DFT results

1. monoclinic ZrCrO$_{4}$ (P2/c, No. 13): r2SCAN+U (remark: without LO-TO splitting) highest phonon wavenumber at q = 0 (without LO–TO splitting) 759 1/cm
2. hexagonal Ag$_{2}$Ba$_{2}$AsP (P-6m2, No. 187): r2SCAN+rVV10 average on-site IFC (Ba) 66 N/m, average on-site IFC (Ag) 65 N/m, average on-site IFC (As) 96 N/m, average on-site IFC (P) 78 N/m
3. rhombohedral TeSe$_{2}$ (R-3m, No. 166): HSE06 + spin-orbit coupling carrier concentration n = p in the undoped material at 300 K 4.8e+16 cm^-3, carrier concentration n = p in the undoped material at 600 K 1.9e+18 cm^-3, carrier concentration n = p in the undoped material at 900 K 9.3e+18 cm^-3
4. monoclinic SnTi$_{2}$Ca$_{2}$O$_{8}$ (C2/m, No. 12), n-type carriers: HSE06 + spin-orbit coupling highest power factor normalised by the relaxation time at 300 K 15 ×10¹⁰ W/(m K² s), highest power factor normalised by the relaxation time at 600 K 23 ×10¹⁰ W/(m K² s), highest power factor normalised by the relaxation time at 900 K 25 ×10¹⁰ W/(m K² s)
5. cubic InIrRuHf (F-43m, No. 216): PBEsol + spin-orbit coupling ρ(300 K) 15.0 μΩ-cm
6. Zn3B7O13F (R3c), at 600 K: DFT-r2SCAN ω at 50% κ$_{ph}$ accumulation (100 nm grains) 83 1/cm, ω at 90% κ$_{ph}$ accumulation (100 nm grains) 630 1/cm
7. cubic perovskite BaRuO3 (Pm-3m): DFT-r2SCAN mean phonon frequency ⟨ω⟩ for Ba atoms 115 1/cm, mean phonon frequency ⟨ω⟩ for Ru atoms 229 1/cm, mean phonon frequency ⟨ω⟩ for O atoms 350 1/cm
8. monoclinic Sn$_{4}$RbS$_{8}$ (C2/m, No. 12), evaluated at temperature T = 300 K: r2SCAN+rVV10 (remark: metallic, and in good metals electrons carry most of the heat; the lattice part leaves out scattering by electrons, so may be too high) κ$_{L}$ 2.3 W/(m·K), lattice contribution to thermal conductivity in the isotopically pure limit 2.3 W/(m·K), lattice thermal conductivity κ$_{L}$ for 100 nm grains 1.8 W/(m·K), thermal diffusivity due to phonons 1.8 mm²/s, volumetric heat capacity at constant volume 1.29 MJ/(m³ K), anharmonic linewidth/frequency (heat-capacity-weighted, %) 2.9